According to r2SCAN meta-GGA, trigonal Ra3Ir2H12 in P-3m1 has a DOS effective mass m_d* of the conduction band of 1.6 mₑ, a conduction band effective density of states N_c at 300 K of 4.9e+19 per cm³, an E_CB2 − E_CB1 of 0.84 eV, a hole mass of 17 mₑ, a valence band DOS mass of 24 mₑ and a 300 K effective density of valence-band states N_V of 3e+21 per cm³.
At the HSE06 hybrid DFT level, cubic AuAsF6 in F-43m shows a calculated VBM–CBM gap of 3.09 eV.